compound  system  theory  remark  result
Pca2₁ ZrO2 with an uncompensated oxygen-vacancy concentration of 3.12% of the O sublattice  (111) film at -2% biaxial strain, Zr32O62 cell, uniform polarization reversal through the tetragonal structure  DFT (LDA)  not checked against measurements  energy barrier to polarisation reversal, ΔEb 37.2 meV per formula unit; ΔE(reversed − initial), same dopant site occupancy -2.1 meV per formula unit; spontaneous polarization Ps (half the switched charge along c) 63.9 μC cm⁻²
polar orthorhombic (Pca21) HfO2 with Al on 3.12% of the cation sites and P on 3.12% of the cation sites  stress-free, one quasi-random Hf30AlPO64 cell, uniform polarization reversal with the polar and spacer layers swapping roles  DFT (LDA)  not checked against measurements; a more distorted form of the stress-free polar phase is lower; another path to the same state is lower  energy barrier to polarisation reversal, ΔEb 78.8 meV per formula unit
wurtzite AlN alloyed with Ca and Hf at 16.7% and 16.7% of the cation sites, respectively  (0001) film at 0% biaxial strain, one quasi-random Al32Ca8Hf8N48 cell, uniform polarization reversal through the layered hexagonal structure  DFT-r2SCAN  not checked against measurements  energy barrier to polarisation reversal, ΔEb 320.4 meV per formula unit; ΔE(reversed − initial), same dopant site occupancy -14.2 meV per formula unit; spontaneous polarization Ps (half the switched charge along c) 112.4 μC cm⁻²
wurtzite AlN alloyed with Mg and Zr at 16.7% and 16.7% of the cation sites, respectively  (0001) film at +1% biaxial strain, one quasi-random Al32Mg8Zr8N48 cell, lowest unconstrained path found for polarization reversal in 48 formula units  DFT-PBEsol  not checked against measurements  energy barrier to polarisation reversal, ΔEb 54.2 meV per formula unit
polar orthorhombic HfO2 (space group 29) with cation-site Sc at 6.25% and compensating O vacancies on 1.56% of the O sublattice  (111) film at -1% biaxial strain, one quasi-random Hf30Sc2O63 cell, uniform polarization reversal through the tetragonal structure  DFT (LDA)  not checked against measurements  energy barrier to polarisation reversal, ΔEb 57.2 meV per formula unit; ΔE(reversed − initial), same dopant site occupancy 4.0 meV per formula unit; spontaneous polarization Ps (half the switched charge along c) 54.6 μC cm⁻²
polar orthorhombic (Pca21) Hf0.5Zr0.5O2 with Mg on 3.12% of the cation sites and W on 3.12% of the cation sites  stress-free, one quasi-random Hf15Zr15MgWO64 cell, lowest unconstrained path found for polarization reversal in 32 formula units  DFT-PBEsol  not checked against measurements  energy barrier to polarisation reversal, ΔEb 39.7 meV per formula unit
polar orthorhombic (Pca21) Hf0.5Zr0.5O2 with Se on 6.25% of the anion sites  stress-free, one quasi-random Hf16Zr16O60Se4 cell, uniform polarization reversal with the polar and spacer layers swapping roles  HSE06 on r²SCAN+rVV10 geometries  not checked against measurements; may be too low, as this method's own top may lie elsewhere  energy barrier to polarisation reversal, ΔEb 70.1 meV per formula unit
polar orthorhombic ZrO2 (space group 29) with cation-site Lu at 6.25% and compensating O vacancies on 1.56% of the O sublattice  (001) film at -2% biaxial strain, one quasi-random Zr30Lu2O63 cell, uniform polarization reversal with the polar and spacer layers swapping roles  DFT-PBEsol  not checked against measurements  energy barrier to polarisation reversal, ΔEb 35.9 meV per formula unit; ΔE(reversed − initial), same dopant site occupancy 19.2 meV per formula unit; spontaneous polarization Ps (half the switched charge along c) 54.5 μC cm⁻²
polar orthorhombic (Pca21) Hf0.5Zr0.5O2 with Ge on 6.25% of the cation sites and Ce on 6.25% of the cation sites  stress-free, one quasi-random Hf14Zr14Ge2Ce2O64 cell, uniform polarization reversal with the polar and spacer layers swapping roles  HSE06 on r²SCAN+rVV10 geometries  not checked against measurements; the band's highest image may be no saddle; may be too low, as this method's own top may lie elsewhere; another path to the same state is lower  energy barrier to polarisation reversal, ΔEb 12.5 meV per formula unit
orthorhombic Pca2₁ Hf0.5Zr0.5O2  (011) film at -2% biaxial strain, one quasi-random Hf16Zr16O64 cell, uniform polarization reversal with oxygen crossing the cation planes, through Pbcm  r²SCAN+rVV10  not checked against measurements  energy barrier to polarisation reversal, ΔEb 138.3 meV per formula unit; spontaneous polarization Ps (half the switched charge along c) 65.6 μC cm⁻²; spontaneous polarization Ps perpendicular to the film plane 47.2 μC cm⁻²
wurtzite AlN alloyed with Sr and Ti at 4.17% and 4.17% of the cation sites, respectively  stress-free, one quasi-random Al44Sr2Ti2N48 cell, lowest unconstrained path found for polarization reversal in 48 formula units  DFT (LDA)  not checked against measurements  energy barrier to polarisation reversal, ΔEb 81.9 meV per formula unit
aluminum- and scandium-doped Pca2_1 Hf0.5Zr0.5O2 with the two dopants on 3.12% and 3.12% of the cation sites respectively and 1.56% of the O sites vacant for charge compensation  stress-free, one quasi-random Hf15Zr15AlScO63 cell, uniform polarization reversal through the tetragonal structure  DFT (LDA)  not checked against measurements  energy barrier to polarisation reversal, ΔEb 41.3 meV per formula unit; ΔE(reversed − initial), same dopant site occupancy 12.2 meV per formula unit; spontaneous polarization Ps (half the switched charge along c) 51.0 μC cm⁻²